WC gives SrBaAl$_2$ [Amm2] (remark: doubtful: it includes the strain energy of another functional's geometry) an E$_f$ of -0.1 eV/atom.

MACE-MPA-0 (machine-learned potential) gives HfTiNbN$_3$ [I4mm] an elastic constant C$_{44}$ of 74.13 GPa, a ν (Hill average) of 0.321, a longitudinal acoustic velocity (polycrystalline average) of 6.727 km/s, a polycrystalline shear wave velocity of 3.458 km/s and a Debye temperature Θ$_D$ from the average sound velocity of 520.1 K.